Simulation summary

Crystal, Symmetry, Method, Remark, Elastic Debye temperature [K]
Mg3Cd2ZnS6, P-4m2, DFT (PBEsol), -, 283.6
Ge1 I6 In1 Sb1, P312, DFT (PBEsol), -, 101.7
Hg3 S2 Te2 Zn1, Amm2, DFT (LDA), -, 157.9
S5 Ta2, Cmmm, DFT (PBEsol), -, 308.9
H4 Li1 Na3 Se4, P1, PET-MAD-S 1.6+D3(BJ) (machine-learned potential), doubtful, 141.2
Ca1 O6 S1 Zn2, R-3, DFT (PBEsol), -, 545.9
Cs1 Hg1 Na1 S2, I-4m2, DFT (PBEsol), -, 174.2
N2 Nb1 Ti1, Pmc2_1, DFT (PBEsol), -, 792.1